Simulation summary

We ran r2SCAN-D4//ωB97X-D3(BJ) on the electron-induced dipolar dissociation of gaseous AuBr₃ into Br⁻ and rearranged AuBr₂⁺ (remark: not checked against measurements; a ground state's spin is unsure) and found that its thermochemical threshold energy at 0 K is 8.39 eV. We ran ωB97X-D3(BJ) on gaseous Te(tBu)2 (name: bis(tert-butyl)tellurium) and found that its Te-C distance (center to ligand) is 2.164 Å and its C-Te-C angle is 106 degrees. When F on C's site in C (Fd-3m) (net spin 1 μB at charge +2 and 0 μB at charge +1) is calculated with HSE06 (remark: may be a broken-symmetry spin state; such energies were too low in their lab check), the vertical emission energy if radiative (electron capture at charge +2) is 4.93 eV, the vertical photoionization energy (electron release from charge +1) is 5.25 eV and the vertical photoionization energy (hole release from charge +2) is 0.37 eV. When the complex formed by a phosphorus dopant on a silicon site and a sulfur dopant on an oxygen site (PSi–SO) in quartz (silica) (P3₂21, No. 154) (charge state -1, C1 symmetry) is calculated with r2SCAN (remark: further local modes may be missing), the mean distance from P to 3 O neighbours (for the defect's P) is 1.653 Å and the net spin moment is 0 μB. We ran ωB97M-V//ωB97X-D3(BJ) on the gas-phase dissociative electron attachment e⁻ + TeH(iPr) → Te(iPr)⁻ + H (remark: not checked against measurements) and found that its thermochemical threshold energy at 0 K is 0.96 eV. When Al interstitial in a-Al₂SiO₅ (average of the lowest-energy sites of the cells) is calculated with PBEsol on r2SCAN geometries (remark: not checked against measurements; a learned potential made the glass), the transition level above valence band (+1/0) is 3.39 eV. When the reaction Si-O + HF → Si-F + H-O of one molecule with one Si-O bond in borophosphosilicate glass with three B and two P to 14 Si (modelled as Si28B6P4O75) (at one 1.61 Å bond picked for a low product, with the attacked Si bonded to 4 O, and the leaving O to 1 B and 1 Si at an angle of 130° to the bond) is calculated with r2SCAN+rVV10 (remark: barely checked against measurements; the glass is a bond-switching model; probably about 0.2 eV too low, to judge by coupled cluster on molecules), the transition-state energy (relative to the free gas and the empty glass) is 1.09 eV and the activation barrier (from the molecule's lowest state beside the bond) is 1.43 eV. When a cluster of 2 Ru atoms on Si(111) with each top Si atom bonded to one CH₃ (putative global minimum, unreacted with the surface) is calculated with r2SCAN+rVV10 (remark: this method missed its lab check; may include a change of the surface itself; a much lower form may have been missed; rests on an intact structure that is metastable against reacting with the surface), the energy per atom relative to the bulk metal is 4.99 eV and the binding energy per atom against free atoms (positive if bound) is 1.68 eV. We ran HSE06 on r2SCAN+rVV10 geometries on substitutional Fe on the Ti site at the 180° domain wall lying in the (100) plane of tetragonal BaTiO₃ (a and b locked to those of SrTiO₃, defect with q = -1 at (0.5, 0.5, 0.5) (non-polar parent cell, fractional), A_wall = 65 Å² per defect, flat-wall switching path) (remark: not checked against measurements; may not be converged with the cell's length) and found that its barrier for the same area of wall without the defect is 0.413 eV. When Co dissolved in hexagonal vanadium nitride (VN) (P6̄m2, No. 187) (chemical potentials bounded by the elemental phases or spontaneous vacancy formation, competing compounds not considered) is calculated with RPBE on r2SCAN geometries (remark: the same calculation in r2SCAN missed its lab check), the equilibrium activation energy of diffusion by V vacancies, from its most stable site (V-rich) is 5.89 eV and the equilibrium activation energy of diffusion by V vacancies, from its most stable site (N-rich) is 3.94 eV. When the gas-phase dissociation RhOBr → RhBr + O is calculated with CCSD(T)//ωB97X-D3(BJ) (remark: not checked against measurements; some of this molecule's thresholds have a large triples correction), the bond dissociation energy at 0 K is 3.91 eV. When gaseous GeH2(NH2) (name: amidodihydridogermanium) is calculated with binary-encounter-Bethe (BEB) theory on Hartree-Fock orbitals with an ωB97M-V threshold (remark: not checked against measurements), the total electron-impact ionization cross section at 8 eV is 0.0337 Å², the total electron-impact ionization cross section at 10 eV is 0.360 Å², the total electron-impact ionization cross section at 12 eV is 0.704 Å², the total electron-impact ionization cross section at 15 eV is 1.61 Å², the total electron-impact ionization cross section at 20 eV is 3.18 Å² and the total electron-impact ionization cross section at 30 eV is 5.34 Å². When rutile TiO2 with 1 Sc for Ti and 1 Ta for Ti in 8 formula units (lowest arrangement found, stress-free, space group Cm, the ideal rutile cell's axes a ≤ b, single domain at 0 K and fixed strain) is calculated with LDA (remark: the same calculation in r2SCAN+rVV10 missed its lab check; functionals give different space groups; the cell is polar, so this may be a frozen ferroelectric's response; undoped rutile TiO2 comes out much too soft), the lowest principal static permittivity is 117, the middle principal static permittivity is 160 and the highest principal static permittivity is 265. We ran r2SCAN-D4//ωB97X-D3(BJ) on gaseous CHFBr2 (name: dibromofluoromethane) (remark: this method's mean absolute error is over its lab check's limit) and found that its vertical ionization energy is 10.36 eV. When Sb replacing Si at the (114)[11̄0] STGB in C11b WSi₂ (one impurity atom per 0.82 nm²) is calculated with r2SCAN (remark: not checked against measurements; the fracture surfaces are metastable), the Rice-Wang change in the work of separation per solute atom (negative if embrittling) (solute at its most stable site on either fracture surface) is -2.52 eV, the change in the work of separation per area (solute at its most stable site on either fracture surface) is -0.49 J/m² and the free-surface segregation energy from a substitutional site in bulk WSi2 (negative if bound) (solute at its most stable site on either fracture surface) is -3.55 eV. When gaseous ZrCl3(SMe) (name: trichloro(methanethiolato)zirconium) is calculated with ωB97M-V//ωB97X-D3(BJ) (remark: not checked against measurements), the vertical ionization energy is 9.81 eV, the adiabatic ionization energy is 9.21 eV, the vertical electron affinity is 1.02 eV, the adiabatic electron affinity is 1.58 eV and the anion vertical detachment energy is 2.01 eV. When a 3-atom Rh cluster on Ru(0001), with a full layer of H in fcc hollows (putative ground state, reactive adsorption included) is calculated with r2SCAN+rVV10 (remark: it reacts with the surface, and a lower structure may well be missing), the shortest Rh-Rh distance within the cluster is 2.64 Å, the shortest distance to a surface H atom is 1.74 Å, the net Bader charge on the cluster is 0.29 e, the net Hirshfeld spin moment on the cluster is 0.0 μB and the adhesion energy against the free cluster frozen in this shape (positive if bound) is 9.35 eV. When vacancy-compensated Gd-doped HfO₂ (monoclinic, P21/c) with 6.25% Gd on cation sites and 1.56% vacancies on O sites (ε_xx = ε_yy = +1% referred to the polar phase's (001) plane, this phase's own lowest-energy orientation, one SQS realization, Hf₃₀Gd₂O₆₃) is calculated with LDA (remark: not checked against measurements), the shortest edge of the pseudocubic cell is 5.046 Å, the middle edge of the pseudocubic cell is 5.204 Å and the longest edge of the pseudocubic cell is 5.251 Å. When the gas-phase dissociative electron attachment e⁻ + Mo(SiMe3)F5 → Mo(SiMe3)F4 + F⁻ is calculated with ωB97M-V//ωB97X-D3(BJ) (remark: not checked against measurements; the neutral has a lower form), the thermochemical threshold energy at 0 K is 0.29 eV. When gaseous Mo(O2CH)2 (name: bis(formato)molybdenum) is calculated with binary-encounter-Bethe (BEB) theory on Hartree-Fock orbitals with an ωB97M-V threshold (remark: not checked against measurements; Hartree-Fock's electronic state may differ from DFT's), the peak total electron-impact ionization cross section is 13.1 Å² and the electron energy at the peak of the ionization cross section is 94 eV. When Mg on the Si site at the (110) twin boundary in MnP-type NiSi (solute on the roomiest Si site, 0.68 nm² of boundary per solute atom) is calculated with r2SCAN (remark: not checked against measurements), the segregation energy from a substitutional site in bulk NiSi (negative if bound) is 0.00 eV. When the reaction Hf-N + H2O → Hf-OH + H-N of one molecule with one Hf-N bond in Hf₂Si₂O₅N₂ with an amorphous structure (cleavage of one 2.01 Å bond chosen for a low-lying transition state, between an attacked Hf bonded to 3 O and 2 N and a leaving N bonded to 4 Hf at 96°, 103° and 151° to the cleaved bond) is calculated with transition-state theory on r2SCAN+rVV10 (remark: not checked against measurements; a learned potential made the glass; other bonds change too; may be several orders of magnitude too high; the search is unsure in glasses with a metal; the attacked bond doesn't fully break; no tunnelling or back reaction), the log10 of the rate constant in s⁻¹ (once the molecule is beside the bond, 25 °C) is 11.9 and the log10 of the rate per bond in s⁻¹ (in equilibrium with the gas at 1 bar, 25 °C) is 11.9. When N in place of O at the 180° domain wall on (100) in polar orthorhombic (Pca21) Hf0.5Zr0.5O2 (with the tetragonal pattern kept and the polar layers in register, cations ordered in planes that alternate along c, charge -1, defect at (0.25, 0.25, 0.25) of the non-polar parent's cell, 4-fold O site, one defect per 51 Å² of wall, wall moving with oxygen staying in its cation tetrahedron) is calculated with r2SCAN on r2SCAN+rVV10 geometries (remark: not checked against measurements; depends on the cell's width), the barrier for the same area of wall without the defect is 0.292 eV. When the reaction SiHCl* → SiH* + Cl* (decomposition of an adsorbed fragment; the group's Cl moves to a surface Ge atom that is three or more bonds from its site) bridging neighbouring atoms of two dimers in one row (Ge and Ge) on Ge-terminated Si(001)-(2×1), clean apart from the reaction site, with Ge as the top atomic layer (A = 2.36 nm² per surface cell) is calculated with transition-state theory on rev-vdW-DF2//r2SCAN+rVV10 (remark: r2SCAN+rVV10 missed its lab check on barriers; a state with two lone dangling bonds may have a lower, spin-polarized form), the log10 of the rate constant of crossing the barrier in s⁻¹ (from the start of the path, 400 °C) is 6.6, the log10 of the rate constant of crossing the barrier in s⁻¹ (from the start of the path, 600 °C) is 8.0, the log10 of the rate constant of crossing the barrier in s⁻¹ (from the start of the path, 800 °C) is 8.9 and the log10 of the rate constant of crossing the barrier in s⁻¹ (from the start of the path, 1000 °C) is 9.6.